At the r2SCAN meta-GGA level, Ti3NSe (space group Cmcm) shows an energy of formation of -1.34 eV per atom.